Calculated properties

| formula | space group | method | bulk modulus [GPa] |
|---|---|---|---|
| Th₂IrAu | R-3m, no. 166 | DFT (r2SCAN) | 97 |